Calculated properties

Crystal	Space group	System	Method	Remark	Result
trigonal K2SrPbSi2O7	P3	-	r2SCAN	-	heat of formation -2.6 eV per atom
rhombohedral WC2	R-3m	-	HSE06	-	Debye temperature from elastic wave velocities 594.5 K
monoclinic Cd5Hg2STe6	Cm	-	HSE06	-	calculated E_g 1.0 eV
triclinic C14H16Cl2N2O6	P-1	under 4 GPa pressure	HSE06+D3(BJ)	doubtful	hole effective mass m_h* harmonically averaged over directions 3.106 m0